Simulation summary

Crystal & Space group & System & Functional & Remark & Result \\
\hline
Ti$_2$In$_3$ & P4/m, #83 & zirconium substitutional on titanium, 1 in 12 & r²SCAN & - & electronic DOS in a window of about ±0.4 eV centered on the Fermi energy 0.592 states/eV per atom \\
MgSc$_3$Fe$_8$ & R3m, #160 & neutral iron vacancy (site 2 of 4), 36-atom cell, from the pure elements & GGA-PBEsol & - & defect formation enthalpy ΔH$_f$ 2.62 eV \\
Mg$_3$Y$_3$Au$_2$Ag & P$\bar{6}$2m, #189 & - & SCAN & - & electronic DOS in a window of about ±0.4 eV centered on the Fermi energy 0.738 states/eV per atom \\
Pb8Sn4S9BrSe2 & Cm & close pair & mBEEF & doubtful: it includes the strain energy of another functional's geometry & pair binding energy (negative = bound) 0.327 eV \\